Simulation summary

Compound	Space group	Functional	Remark	Largest atomic moment [μB]	Magnetisation [T]	Size of the spin polarisation at Fermi level [%]	Lead of parallel spins over the best other order [meV per magnetic atom]
Ag<sub>3</sub>Ni<sub>2</sub>O<sub>6</sub>	No. 12	DFT-r2SCAN	-	0.14	0.09	92	12
AgCo<sub>2</sub>InTe<sub>6</sub>	No. 1	r²SCAN+rVV10	the magnetic order is undecided	1.44	0.09	89	0.0
Cu3GaO6	P2/m	DFT-r2SCAN	-	0.71	0.16	66	7
HfZrCo<sub>4</sub>Si<sub>2</sub>	No. 2	DFT-r2SCAN	-	1.17	0.00	4	-41